DFT results

LAK on r2SCAN geometries gives an O atom (bonded to 1 In, 1 Ga and 1 Zn; to 1 In, 2 Ga and 1 Zn without the defect; 2.77 Å from the defect) at an O vacancy (charge 0; the missing O was bonded to 1 In, 1 Ga and 1 Zn; nearest metals Ga at 1.6 Å, In at 1.8 Å, Zn at 1.9 Å, Zn at 3.1 Å and Zn at 3.1 Å) in low-density a-InGaZnO₄ (ρ = 5.53 g/cm³) (remark: such values missed their lab check; a learned potential made the glass; includes a lasting rearrangement of the glass) a ¹⁷O NMR quadrupolar coupling parameter C_Q of 4.24 MHz.